Relaxed structures from a DFT study of interstitial H in amorphous In-Ti oxide (In:Ti = 5:1)

They can include metastable forms and reference structures, such as a clean host or a free molecule. Learned potentials proposed many of the starting structures, and made any amorphous part.

A periodic cell (HIn50O95Ti10, charge +1), relaxed in r2SCAN:
156
Lattice="12.6424 0 0 0 12.6424 0 0 0 12.6424" pbc="T T T"
In 0.304 0.306 0.229
O 9.973 8.777 0.163
O 6.4 2.941 0.327
O 6.024 12.599 0.333
In 11.792 9.779 0.403
O 11.31 5.922 0.54
Ti 0.475 6.521 0.509
O 0.931 10.947 0.582
O 8.53 1.305 0.718
O 4.876 7.369 0.717
O 8.299 10.892 0.837
In 3.957 0.244 0.878
O 0.762 4.585 0.88
Ti 6.558 6.626 0.964
In 6.046 10.476 0.965
O 8.539 5.77 1.097
In 11.715 3.291 1.151
In 8.288 3.623 1.188
O 0.049 8.12 1.349
In 9.908 12.426 1.294
O 3.933 10.731 1.453
O 1.93 0.529 1.705
O 11.656 1.138 1.738
O 2.095 6.489 1.68
O 3.27 3.75 1.781
In 3.322 8.313 1.812
O 7.016 8.529 1.835
In 9.081 9.308 2.075
In 7.068 0.629 2.179
In 5.3 3.318 2.224
O 10.855 10.677 2.243
O 10.134 3.631 2.448
Ti 1.945 4.771 2.443
O 5.998 5.424 2.397
In 10.213 5.843 2.466
In 1.964 11.074 2.458
O 4.974 1.117 2.576
O 7.402 2.67 2.948
O 6.346 11.206 3.037
O 10.258 7.863 3.083
O 8.964 0.203 3.198
O 0.528 3.444 3.221
O 12.282 5.822 3.285
O 1.857 9.048 3.293
In 0.662 1.328 3.433
In 0.063 7.87 3.472
O 4.389 8.139 3.658
In 9.79 2.087 3.788
In 6.266 9.123 3.834
O 0.617 11.87 3.927
O 8.851 5.627 4.01
O 2.245 5.054 4.18
O 8.421 9.671 4.158
O 3.221 11.273 4.155
In 4.94 12.374 4.225
O 5.039 3.407 4.316
In 11.495 10.865 4.259
In 5.743 5.779 4.518
O 11.544 1.448 4.622
In 8.901 7.632 4.745
O 2.369 1.508 4.766
Ti 0.22 4.724 4.754
O 6.842 7.473 4.921
In 8.246 11.636 4.873
O 6.768 0.467 4.972
O 11.962 9.022 5.012
In 3.282 9.266 5.045
In 6.802 2.574 5.143
In 3.184 3.381 5.278
O 0.613 6.623 5.528
O 8.861 2.609 5.581
O 11.332 4.235 5.593
O 5.294 10.066 5.584
O 10.172 11.628 5.63
In 2.164 12.286 5.73
In 9.134 4.766 5.819
O 6.938 4.619 5.92
O 4.15 5.35 5.946
O 1.333 4.011 6.323
O 4.407 12.44 6.326
O 9.797 6.799 6.415
In 11.135 0.594 6.454
O 2.182 10.3 6.545
In 2.327 6.138 6.647
In 11.782 7.684 6.654
O 0.387 12.534 6.748
O 7.646 10.944 6.917
O 3.254 8.027 7.08
Ti 5.808 10.965 7.102
O 6.493 2.279 7.402
O 3.932 3.114 7.393
In 5.539 4.619 7.527
In 11.485 3.708 7.674
O 5.709 6.721 7.667
O 10.547 9.018 7.749
O 10.341 1.814 7.843
In 4.71 1.178 7.868
O 9.375 4.36 7.922
O 11.769 5.805 7.993
In 8.415 2.453 8.059
Ti 2.012 9.414 8.147
In 8.561 9.518 8.199
In 2.068 3.389 8.338
O 0.579 8.216 8.308
O 5.844 9.519 8.316
Ti 4.761 7.961 8.37
O 0.216 2.293 8.527
O 2.698 0.952 8.554
O 2.014 5.512 8.63
In 9.782 6.401 8.672
O 5.423 12.014 8.692
In 0.617 12.604 8.755
O 8.119 7.618 8.9
O 11.297 11.78 9.112
O 1.345 10.72 9.221
O 3.39 9.276 9.42
O 6.162 4.615 9.503
In 11.459 9.479 9.54
H 6.183 2.276 9.607
In 0.305 6.406 9.619
O 9.435 10.178 10.029
O 11.572 4.018 10.134
O 4.94 7.313 10.112
O 8.286 2.618 10.199
In 6.924 6.478 10.249
O 11.019 7.304 10.219
In 4.909 10.633 10.168
O 5.584 1.896 10.276
O 1.829 3.002 10.384
Ti 12.518 2.443 10.467
O 9.047 5.34 10.531
Ti 10.264 12.408 10.506
In 2.919 0.986 10.585
O 10.878 1.555 10.628
O 8.491 12.542 10.562
Ti 9.751 3.616 10.71
O 0.832 0.483 10.785
O 12.632 9.422 11.179
In 5.41 3.857 11.324
O 3.449 11.703 11.31
In 1.907 10.199 11.356
O 1.196 6.496 11.487
O 3.644 4.868 11.619
O 6.236 10.045 11.565
In 7.246 1.144 11.651
In 3.604 6.92 11.66
In 8.306 9.67 11.661
O 7.776 7.633 11.838
In 9.747 6.766 12.014
O 6.352 5.557 12.162
O 11.001 11.857 12.184
O 3.623 1.904 12.269
O 0.311 2.423 12.338
In 2.278 3.546 12.392
O 9.952 3.507 12.449
O 2.75 8.641 12.414

A periodic cell (HIn50O95Ti10, charge +1), relaxed in HSE06:
156
Lattice="12.6424 0 0 0 12.6424 0 0 0 12.6424" pbc="T T T"
In 0.297 0.307 0.234
O 9.974 8.795 0.156
O 6.015 -0.001 0.347
O 6.389 2.985 0.354
In 11.796 9.77 0.412
O 11.284 5.928 0.546
Ti 0.451 6.492 0.512
O 0.923 10.953 0.584
O 8.517 1.305 0.724
O 4.864 7.351 0.771
O 8.285 10.886 0.83
In 3.954 0.301 0.939
O 0.746 4.564 0.884
In 6.018 10.522 0.94
Ti 6.554 6.618 1.008
In 11.696 3.269 1.13
O 8.508 5.766 1.107
In 8.283 3.622 1.196
O 0.038 8.1 1.342
In 9.895 12.42 1.293
O 3.916 10.83 1.421
O 1.9 0.541 1.723
O 11.641 1.139 1.723
O 2.051 6.46 1.701
O 3.267 3.744 1.783
In 3.277 8.25 1.833
O 7.014 8.513 1.819
In 9.064 9.304 2.058
In 7.064 0.64 2.186
In 5.301 3.331 2.249
O 10.839 10.672 2.238
O 10.134 3.626 2.437
Ti 1.93 4.732 2.45
O 5.991 5.431 2.425
In 1.968 11.085 2.45
In 10.198 5.838 2.464
O 4.986 1.126 2.618
O 7.396 2.67 2.95
O 6.334 11.201 3
O 10.208 7.853 3.064
O 8.955 0.206 3.189
O 0.536 3.452 3.237
O 12.252 5.822 3.324
O 1.845 9.059 3.277
In 0.664 1.334 3.435
In 0.074 7.852 3.454
O 4.372 8.211 3.646
In 9.787 2.083 3.768
In 6.267 9.121 3.807
O 0.61 11.869 3.922
O 8.86 5.612 4.022
O 8.405 9.668 4.147
O 3.214 11.298 4.149
O 2.247 5.046 4.165
In 11.51 10.836 4.237
In 4.967 12.336 4.236
O 5.055 3.396 4.339
O 11.541 1.461 4.594
In 5.772 5.747 4.552
In 8.89 7.618 4.731
O 2.345 1.524 4.785
Ti 0.232 4.736 4.773
O 6.835 7.465 4.882
In 8.27 11.622 4.873
O 6.79 0.44 4.979
O 11.956 8.991 4.981
In 3.287 9.307 5.037
In 6.814 2.552 5.154
In 3.192 3.382 5.286
O 8.867 2.622 5.548
O 0.623 6.604 5.549
O 11.368 4.232 5.62
O 5.315 10.111 5.55
O 10.201 11.638 5.592
In 2.167 12.298 5.726
In 9.157 4.759 5.819
O 6.949 4.602 5.948
O 4.156 5.34 5.942
O 1.373 4.022 6.324
O 4.41 12.449 6.321
In 11.161 0.604 6.412
O 9.808 6.808 6.397
O 2.194 10.308 6.54
In 11.786 7.678 6.649
In 2.342 6.132 6.655
O 0.403 12.563 6.762
O 7.654 10.898 6.919
O 3.245 8.028 7.073
Ti 5.825 10.956 7.093
O 6.519 2.252 7.408
O 3.95 3.115 7.414
In 5.544 4.615 7.54
In 11.487 3.706 7.691
O 5.657 6.713 7.672
O 10.579 9.025 7.746
O 10.348 1.807 7.797
In 4.718 1.171 7.863
O 9.387 4.353 7.907
O 11.763 5.802 8.011
In 8.435 2.45 8.058
Ti 2.008 9.413 8.136
In 8.594 9.485 8.181
In 2.081 3.393 8.346
O 0.595 8.21 8.293
O 5.791 9.513 8.273
Ti 4.733 7.956 8.366
O 0.226 2.313 8.532
O 2.721 0.963 8.576
O 2.008 5.511 8.629
In 9.791 6.385 8.675
O 5.449 12.01 8.671
O 8.117 7.583 8.839
In 0.61 12.582 8.762
O 1.345 10.706 9.202
O 11.303 11.767 9.16
O 3.376 9.258 9.401
O 6.166 4.642 9.515
H 6.214 2.289 9.646
In 0.314 6.428 9.609
In 11.437 9.479 9.559
O 9.406 10.14 10.011
O 11.561 3.992 10.14
O 4.953 7.339 10.116
In 4.897 10.627 10.134
O 8.318 2.619 10.182
In 6.931 6.505 10.242
O 11.018 7.314 10.208
O 5.63 1.923 10.328
O 1.82 3.009 10.389
Ti 12.531 2.439 10.461
O 9.073 5.338 10.535
Ti 10.287 12.435 10.53
In 2.899 0.958 10.596
O 10.887 1.561 10.625
O 8.525 12.54 10.609
Ti 9.758 3.618 10.721
O 0.815 0.495 10.775
O 12.628 9.447 11.181
O 3.421 11.66 11.236
In 5.438 3.895 11.339
In 1.911 10.171 11.372
O 1.135 6.486 11.502
O 3.651 4.87 11.632
O 6.225 10.084 11.552
In 7.256 1.138 11.659
In 3.676 6.92 11.688
In 8.295 9.689 11.658
O 7.811 7.653 11.79
In 9.752 6.787 12.004
O 6.334 5.616 12.17
O 11.001 11.874 12.197
O 3.57 1.875 12.276
O 0.304 2.416 12.327
In 2.275 3.55 12.383
O 2.761 8.612 12.427
O 9.934 3.499 12.452

A periodic cell (HIn50O95Ti10, charge +1), relaxed in r2SCAN:
156
Lattice="12.6424 0 0 0 12.6424 0 0 0 12.6424" pbc="T T T"
O 6.357 2.921 0.221
O 9.956 8.796 0.156
In 0.329 0.331 0.271
In 11.766 9.803 0.426
O 5.972 12.554 0.356
O 11.309 5.963 0.538
Ti 0.476 6.542 0.502
O 0.916 10.952 0.621
O 8.465 1.292 0.68
O 4.879 7.376 0.682
In 3.91 0.185 0.923
O 0.757 4.61 0.888
Ti 6.547 6.582 0.948
O 8.278 10.897 0.858
In 6.032 10.446 1.012
In 8.273 3.566 1.141
O 8.52 5.739 1.055
In 11.746 3.285 1.218
O 0.065 8.148 1.342
In 9.877 12.45 1.276
O 3.89 10.646 1.504
O 2.1 6.518 1.669
O 1.9 0.485 1.806
O 11.642 1.14 1.801
O 3.265 3.819 1.785
In 3.336 8.337 1.782
O 7.016 8.508 1.841
In 9.071 9.309 2.077
In 7.043 0.634 2.192
In 5.27 3.311 2.162
O 10.836 10.692 2.249
O 5.977 5.44 2.363
In 10.196 5.828 2.435
O 10.121 3.612 2.461
Ti 1.937 4.813 2.456
In 1.93 11.05 2.531
O 4.931 1.105 2.579
O 7.292 2.709 2.85
O 10.272 7.857 3.05
O 6.3 11.179 3.074
O 8.982 0.229 3.186
O 0.536 3.423 3.23
O 12.297 5.807 3.275
O 1.859 9.024 3.315
In 0.706 1.305 3.508
In 0.041 7.864 3.463
O 4.396 8.106 3.655
In 9.946 2.038 3.802
In 6.263 9.123 3.86
O 8.85 5.647 3.979
O 0.61 11.841 4.006
O 2.253 5.058 4.195
O 8.434 9.683 4.161
O 3.222 11.277 4.224
O 5.034 3.46 4.28
In 11.469 10.863 4.274
In 4.909 12.428 4.26
In 5.722 5.801 4.483
In 8.925 7.636 4.723
O 6.787 0.519 4.822
O 11.636 1.431 4.759
O 2.435 1.468 4.815
Ti 0.229 4.713 4.764
O 6.864 7.473 4.919
In 8.24 11.662 4.859
O 11.933 9.007 5.009
In 3.279 9.243 5.035
In 6.832 2.613 5.065
In 3.214 3.372 5.287
O 8.886 2.639 5.465
O 0.608 6.612 5.54
O 11.343 4.226 5.597
O 10.158 11.648 5.642
O 5.249 9.996 5.655
In 9.149 4.748 5.772
In 2.195 12.282 5.831
O 6.948 4.652 5.87
O 4.156 5.377 5.973
O 1.348 3.976 6.306
O 9.812 6.781 6.386
O 4.523 12.466 6.412
In 11.149 0.536 6.577
O 2.193 10.257 6.568
In 2.302 6.097 6.668
In 11.775 7.68 6.659
O 0.404 12.461 6.84
O 7.609 10.974 6.884
O 3.275 7.972 7.134
Ti 5.777 10.988 7.105
O 6.521 2.295 7.29
O 3.949 3.106 7.392
In 5.55 4.592 7.46
O 5.847 6.794 7.501
In 11.444 3.668 7.678
H 6.8 7.027 7.674
O 10.508 9.004 7.746
O 10.245 1.814 7.853
O 9.348 4.358 7.893
O 11.761 5.774 7.984
In 4.84 1.237 8.073
In 8.327 2.507 8.173
Ti 2.011 9.389 8.161
In 8.497 9.492 8.164
In 2.071 3.318 8.32
O 0.578 8.2 8.31
O 5.929 9.457 8.335
Ti 4.74 8.046 8.391
O 0.188 2.272 8.529
O 2.711 0.959 8.567
O 1.987 5.454 8.632
In 9.787 6.366 8.652
O 8.027 7.495 8.699
O 5.424 11.931 8.747
In 0.681 12.59 8.842
O 11.301 11.794 9.161
O 1.405 10.684 9.273
O 6.234 4.639 9.399
O 3.486 9.282 9.361
In 0.289 6.356 9.617
In 11.392 9.476 9.556
O 4.939 7.225 10.012
O 9.345 10.106 9.981
O 5.256 1.772 10.246
O 11.599 4.032 10.157
O 10.999 7.306 10.193
O 8.246 2.637 10.287
In 6.972 6.427 10.283
In 4.897 10.656 10.264
O 1.822 3.021 10.391
Ti 12.57 2.467 10.492
O 9.073 5.325 10.523
Ti 10.262 12.494 10.527
In 3.084 1.041 10.608
O 10.856 1.619 10.63
O 8.481 12.544 10.606
O 0.883 0.518 10.832
Ti 9.781 3.58 10.752
In 5.427 3.768 11.137
O 12.581 9.459 11.189
In 1.864 10.22 11.412
O 3.426 11.701 11.374
O 1.189 6.49 11.477
In 7.099 1.136 11.593
O 3.679 4.827 11.553
In 3.631 6.875 11.643
O 6.206 9.979 11.622
In 8.289 9.704 11.677
O 7.809 7.641 11.77
In 9.758 6.775 11.999
O 6.311 5.528 12.127
O 10.998 11.905 12.189
O 2.774 8.625 12.343
O 3.45 1.862 12.44
O 0.293 2.433 12.371
In 2.28 3.582 12.402
O 9.992 3.515 12.48

A periodic cell (HIn50O95Ti10, charge +1), relaxed in HSE06:
156
Lattice="12.6424 0 0 0 12.6424 0 0 0 12.6424" pbc="T T T"
O 9.956 8.803 0.144
O 6.352 2.94 0.227
In 0.314 0.339 0.27
O 5.955 12.578 0.346
In 11.767 9.793 0.43
Ti 0.452 6.514 0.515
O 11.28 5.953 0.554
O 0.904 10.962 0.613
O 8.447 1.283 0.674
O 4.872 7.376 0.74
O 8.265 10.883 0.837
O 0.748 4.593 0.903
In 3.906 0.215 0.96
Ti 6.541 6.566 0.986
In 6.008 10.469 0.982
In 8.262 3.555 1.145
O 8.48 5.724 1.07
In 11.726 3.273 1.194
O 0.04 8.128 1.34
In 9.86 12.44 1.268
O 3.869 10.702 1.481
O 2.06 6.505 1.698
O 1.875 0.504 1.807
O 11.617 1.147 1.775
O 3.269 3.818 1.789
In 3.296 8.325 1.787
O 7.013 8.499 1.823
In 9.053 9.302 2.058
In 7.034 0.627 2.171
In 5.269 3.304 2.19
O 10.813 10.681 2.236
O 10.117 3.607 2.445
O 5.966 5.432 2.388
In 10.172 5.82 2.438
Ti 1.935 4.788 2.465
In 1.916 11.079 2.524
O 4.942 1.096 2.609
O 7.281 2.688 2.849
O 10.211 7.842 3.036
O 6.301 11.184 3.022
O 8.962 0.228 3.17
O 0.552 3.437 3.25
O 12.267 5.809 3.317
O 1.839 9.055 3.296
In 0.06 7.846 3.449
In 0.715 1.315 3.518
O 4.37 8.213 3.633
In 9.934 2.027 3.769
In 6.265 9.12 3.826
O 8.852 5.624 3.998
O 0.578 11.851 3.973
O 2.26 5.056 4.186
O 8.412 9.675 4.152
In 11.481 10.829 4.243
O 3.195 11.341 4.221
O 5.053 3.437 4.309
In 4.952 12.371 4.27
In 5.769 5.742 4.515
O 11.631 1.46 4.719
In 8.906 7.616 4.712
Ti 0.243 4.726 4.78
O 6.803 0.472 4.88
O 2.399 1.502 4.851
O 6.845 7.458 4.873
In 8.27 11.645 4.859
O 11.923 8.974 4.977
In 3.281 9.323 5.004
In 6.843 2.573 5.086
In 3.226 3.38 5.306
O 8.893 2.641 5.428
O 11.38 4.23 5.627
O 0.624 6.601 5.561
O 5.279 10.086 5.588
O 10.193 11.66 5.599
In 9.176 4.733 5.776
O 6.965 4.619 5.903
In 2.255 12.33 5.885
O 4.173 5.365 5.979
O 1.388 4.001 6.316
O 9.813 6.79 6.376
O 4.513 12.483 6.423
In 11.192 0.553 6.515
O 2.231 10.269 6.572
In 2.321 6.098 6.676
In 11.778 7.673 6.654
O 7.631 10.93 6.89
O 0.436 12.495 6.852
Ti 5.808 10.985 7.096
O 3.284 7.965 7.155
O 6.551 2.27 7.311
O 3.964 3.107 7.423
In 5.562 4.582 7.481
O 5.845 6.779 7.524
In 11.457 3.675 7.696
H 6.792 7.016 7.704
O 10.542 9.01 7.748
O 10.274 1.804 7.8
O 9.364 4.345 7.884
O 11.753 5.782 8.004
In 4.854 1.236 8.094
In 8.533 9.462 8.144
In 8.367 2.482 8.161
Ti 2.025 9.388 8.155
In 2.085 3.342 8.335
O 0.608 8.198 8.291
O 5.882 9.451 8.262
Ti 4.731 8.037 8.393
O 0.209 2.303 8.534
O 2.729 0.948 8.586
O 1.982 5.467 8.635
In 9.788 6.354 8.657
O 8.031 7.48 8.682
O 5.469 11.929 8.729
In 0.676 12.563 8.855
O 11.307 11.777 9.212
O 1.416 10.668 9.263
O 6.207 4.656 9.428
O 3.492 9.277 9.352
In 0.298 6.393 9.606
In 11.366 9.482 9.579
O 4.96 7.252 10.023
O 9.314 10.072 9.968
O 11.582 4.008 10.158
O 10.992 7.317 10.184
In 4.886 10.668 10.235
O 5.262 1.777 10.272
O 8.271 2.637 10.26
In 6.979 6.428 10.29
O 1.821 3.028 10.397
Ti 12.579 2.464 10.481
O 9.086 5.322 10.526
Ti 10.275 12.518 10.544
In 3.072 1.031 10.616
O 10.862 1.628 10.62
O 8.508 12.557 10.623
O 0.863 0.538 10.822
Ti 9.783 3.577 10.755
In 5.417 3.78 11.156
O 12.576 9.482 11.19
O 3.405 11.679 11.325
In 1.866 10.198 11.425
O 1.103 6.482 11.5
In 7.1 1.14 11.584
O 3.667 4.835 11.569
O 6.195 10.004 11.599
In 3.717 6.876 11.677
O 7.833 7.639 11.746
In 8.275 9.696 11.669
In 9.768 6.785 11.99
O 6.274 5.57 12.143
O 10.992 11.924 12.196
O 2.774 8.594 12.344
O 3.412 1.844 12.443
O 0.282 2.437 12.357
In 2.271 3.581 12.403
O 9.967 3.504 12.475

A periodic cell (HIn50O95Ti10, charge -1), relaxed in r2SCAN:
156
Lattice="12.6424 0 0 0 12.6424 0 0 0 12.6424" pbc="T T T"
In 0.211 0.327 0.215
O 6.332 2.934 0.243
O 9.945 8.796 0.16
In 11.732 9.883 0.384
O 5.929 12.583 0.437
Ti 0.449 6.573 0.542
O 11.287 5.941 0.57
O 0.921 10.976 0.615
O 8.434 1.338 0.715
O 4.862 7.413 0.723
O 0.747 4.62 0.915
O 8.256 10.895 0.854
In 3.878 0.23 0.97
Ti 6.532 6.616 0.956
In 6.013 10.478 1.007
In 11.695 3.332 1.142
In 8.26 3.577 1.131
O 8.513 5.743 1.097
In 9.847 12.466 1.202
O -0.001 8.184 1.341
O 3.87 10.679 1.527
O 2.066 6.555 1.695
O 1.851 0.53 1.775
O 11.606 1.211 1.792
O 3.253 3.842 1.819
In 3.307 8.379 1.81
O 7.002 8.541 1.867
In 9.06 9.33 2.097
In 7.029 0.662 2.232
In 5.26 3.337 2.194
O 10.809 10.696 2.256
O 10.111 3.646 2.44
O 5.962 5.46 2.391
Ti 1.927 4.839 2.486
In 10.177 5.835 2.487
In 1.898 11.095 2.53
O 4.906 1.137 2.633
O 7.284 2.737 2.868
O 10.232 7.866 3.086
O 6.301 11.196 3.072
O 8.987 0.221 3.163
O 0.563 3.49 3.283
O 12.296 5.862 3.277
O 1.816 9.072 3.336
In 0.708 1.355 3.471
In 0.003 7.917 3.471
O 4.357 8.174 3.669
In 9.933 2.047 3.752
In 6.242 9.148 3.867
O 0.579 11.891 3.977
O 8.87 5.648 4.064
O 2.261 5.132 4.219
O 8.421 9.695 4.186
O 3.19 11.337 4.228
O 5.031 3.473 4.312
In 11.459 10.899 4.251
In 4.931 12.407 4.277
In 5.714 5.793 4.509
O 11.648 1.501 4.693
O 6.805 0.535 4.815
O 2.409 1.548 4.825
Ti 0.231 4.782 4.777
In 8.882 7.642 4.77
O 6.82 7.49 4.925
In 8.262 11.683 4.868
O 11.895 9.05 5.029
In 6.829 2.628 5.103
In 3.252 9.297 5.066
In 3.21 3.426 5.329
O 8.887 2.639 5.43
O 11.34 4.344 5.595
O 0.594 6.679 5.564
O 5.238 10.078 5.622
O 10.182 11.703 5.638
O 6.949 4.67 5.883
In 9.138 4.736 5.867
In 2.277 12.377 5.877
O 4.158 5.383 5.985
O 1.339 4.057 6.361
O 4.53 12.532 6.417
In 11.223 0.598 6.507
O 9.766 6.842 6.463
O 2.241 10.355 6.617
In 2.319 6.162 6.667
In 11.745 7.739 6.691
O 7.603 10.962 6.846
O 0.46 12.526 6.823
O 3.258 8.04 7.087
Ti 5.785 11.005 7.121
O 6.581 2.331 7.325
O 3.972 3.151 7.44
In 5.612 4.616 7.516
O 10.467 2.045 7.635
In 11.55 3.804 7.686
O 5.754 6.737 7.673
O 10.494 9.102 7.791
O 9.338 4.369 7.974
O 11.752 5.882 8.017
In 4.891 1.285 8.106
In 8.468 2.252 8.167
Ti 2.035 9.431 8.185
In 8.495 9.595 8.212
O 0.549 8.278 8.336
O 5.904 9.516 8.329
In 2.12 3.419 8.393
Ti 4.796 7.979 8.361
O 0.282 2.318 8.547
O 2.776 0.944 8.577
O 1.985 5.556 8.658
In 9.734 6.403 8.693
In 0.761 0 8.824
O 8.913 0.251 8.808
O 5.47 11.98 8.752
O 8.139 7.708 9.002
O 11.432 11.749 9.12
O 1.421 10.73 9.29
O 3.441 9.269 9.403
O 6.197 4.668 9.486
In 11.442 9.528 9.567
In 0.281 6.457 9.65
O 9.329 10.394 10.048
O 11.575 4.035 10.127
O 4.942 7.324 10.11
Ti 10.039 12.452 10.051
O 10.978 7.353 10.233
In 4.891 10.632 10.211
O 5.242 1.806 10.283
O 8.249 2.612 10.296
In 6.915 6.495 10.279
Ti 12.499 2.424 10.45
O 1.852 3.027 10.419
O 10.852 1.542 10.5
In 3.091 1.069 10.635
O 9.034 5.36 10.562
Ti 9.733 3.614 10.694
O 0.917 0.531 10.829
H 8.095 12.442 11.055
In 5.387 3.803 11.188
O 12.619 9.436 11.195
In 1.886 10.258 11.419
O 3.462 11.713 11.365
O 1.16 6.514 11.518
In 7.039 1.143 11.621
O 3.647 4.872 11.616
O 6.212 10.033 11.608
In 3.618 6.921 11.672
In 8.28 9.669 11.693
O 7.752 7.634 11.88
In 9.73 6.771 12.04
O 6.294 5.549 12.166
O 10.992 11.894 12.195
O 0.248 2.452 12.331
O 9.96 3.505 12.43
In 2.24 3.59 12.414
O 2.741 8.652 12.391
O 3.473 1.906 12.469

A periodic cell (HIn50O95Ti10, charge -1), relaxed in HSE06:
156
Lattice="12.6424 0 0 0 12.6424 0 0 0 12.6424" pbc="T T T"
In 0.164 0.349 0.217
O 6.308 2.952 0.202
O 9.927 8.79 0.155
In 11.719 9.861 0.397
O 5.876 12.605 0.467
O 11.249 5.885 0.582
Ti 0.42 6.521 0.573
O 0.882 11.015 0.618
O 8.381 1.322 0.702
O 4.852 7.431 0.807
O 8.212 10.878 0.836
In 3.842 0.284 1.008
In 11.607 3.349 0.993
O 0.732 4.567 0.971
Ti 6.526 6.613 0.994
In 5.956 10.508 0.996
In 8.232 3.566 1.111
O 8.47 5.732 1.1
In 9.798 12.45 1.155
O 12.601 8.14 1.351
O 3.799 10.758 1.537
O 11.479 1.249 1.667
O 2.028 6.537 1.712
O 1.809 0.587 1.795
O 3.269 3.84 1.816
In 3.25 8.367 1.843
O 6.996 8.519 1.87
In 9.023 9.313 2.083
In 7.008 0.658 2.249
In 5.256 3.338 2.218
O 10.749 10.668 2.215
O 10.108 3.649 2.385
O 5.961 5.459 2.412
Ti 1.952 4.816 2.519
In 10.152 5.816 2.499
In 1.872 11.139 2.553
O 4.885 1.145 2.666
O 7.253 2.739 2.829
O 6.259 11.177 3.029
O 8.983 0.208 3.127
O 10.162 7.841 3.073
O 12.274 5.849 3.328
O 1.786 9.113 3.341
O 0.7 3.507 3.419
In 0.03 7.887 3.474
In 0.826 1.365 3.564
In 9.987 2.01 3.645
O 4.315 8.321 3.674
O 0.446 11.915 3.831
In 6.238 9.144 3.857
O 8.864 5.617 4.085
O 2.337 5.221 4.204
O 8.4 9.696 4.187
In 11.426 10.846 4.193
O 5.083 3.47 4.342
O 3.101 11.461 4.323
In 4.933 12.36 4.273
In 5.799 5.721 4.539
O 11.697 1.573 4.628
O 6.825 0.51 4.745
Ti 0.277 4.804 4.816
In 8.868 7.617 4.765
O 6.808 7.473 4.894
In 8.291 11.681 4.862
O 2.457 1.579 4.95
O 11.864 9.016 4.997
In 6.877 2.59 5.106
In 3.243 9.428 5.072
O 8.935 2.635 5.313
In 3.259 3.469 5.349
O 11.412 4.35 5.649
O 0.629 6.701 5.581
O 5.271 10.17 5.586
O 10.219 11.747 5.576
O 6.994 4.622 5.935
In 9.191 4.689 5.861
O 4.214 5.371 6.006
In 2.476 12.52 6.182
In 11.305 0.636 6.4
O 1.443 4.132 6.358
O 9.787 6.83 6.439
O 4.655 12.575 6.436
In 2.378 6.203 6.642
In 11.758 7.73 6.684
O 2.334 10.42 6.713
O 0.501 12.541 6.821
O 7.646 10.952 6.859
O 3.279 8.065 7.094
Ti 5.841 11.006 7.132
O 6.651 2.263 7.32
O 3.994 3.146 7.511
In 5.64 4.612 7.544
O 10.481 2.015 7.564
In 11.519 3.807 7.733
O 5.739 6.73 7.697
O 10.501 9.051 7.819
O 9.37 4.364 7.979
O 11.759 5.897 8.044
In 4.947 1.295 8.149
In 8.519 2.141 8.173
Ti 2.073 9.431 8.217
In 8.526 9.594 8.227
O 0.561 8.3 8.338
O 5.9 9.509 8.278
In 2.126 3.534 8.399
Ti 4.807 7.981 8.367
O 2.799 0.757 8.493
O 0.319 2.382 8.508
O 2.006 5.635 8.651
In 9.739 6.431 8.663
O 8.983 0.181 8.848
O 5.526 11.971 8.757
In 0.737 12.549 8.831
O 8.13 7.703 8.974
O 11.461 11.632 9.137
O 1.45 10.685 9.345
O 3.479 9.264 9.402
O 6.182 4.68 9.516
In 0.3 6.508 9.642
In 11.448 9.46 9.598
O 11.505 3.963 10.095
O 4.963 7.341 10.121
O 9.314 10.358 10.077
Ti 10.107 12.359 10.069
O 8.283 2.612 10.231
O 10.966 7.344 10.241
In 4.88 10.661 10.208
O 5.178 1.834 10.278
In 6.919 6.507 10.284
O 10.943 1.42 10.447
Ti 12.496 2.364 10.39
O 1.897 2.99 10.379
O 8.996 5.409 10.548
In 3.06 1.053 10.588
Ti 9.673 3.69 10.631
O 0.9 0.538 10.796
H 7.893 12.455 10.951
In 5.335 3.833 11.193
O 12.623 9.422 11.227
O 3.436 11.707 11.329
In 1.883 10.248 11.477
In 6.975 1.148 11.648
O 3.596 4.892 11.621
O 1.045 6.47 11.553
O 6.167 10.027 11.62
In 3.723 6.933 11.73
In 8.24 9.658 11.706
O 7.751 7.632 11.875
In 9.724 6.782 12.052
O 6.221 5.603 12.184
O 10.944 11.868 12.157
O 0.233 2.469 12.262
O 3.405 1.881 12.441
O 9.875 3.503 12.362
In 2.207 3.579 12.399
O 2.739 8.621 12.41
